Calculations on the reaction O-Cu(dmap)* + H2O → O-Cu(OH)* + Hdmap (co-reactant's ligand exchange; following O-H* + Cu(dmap)2 → O-Cu(dmap)* + Hdmap; the grafted Cu is bonded to one O and one OH of the surface; dmap = 1-dimethylamino-2-propoxo) on α-cristobalite SiO2(101) with 4.9 single Si-OH groups per nm² (1.63 nm² slab cell) with HSE06-D3(BJ)//r²SCAN+rVV10 with a ωB97M-V cluster correction (remark: not checked against measurements; the reference surface relaxed to a lower form) yield an adsorption energy prior to reaction, negative for binding of -0.72 eV, a reaction energy from separated reactants to separated products of 1.41 eV, an energy of the adsorbed products relative to the separated reactants, before desorption of -0.09 eV and a desorption energy E_des (gaseous product) of 1.49 eV.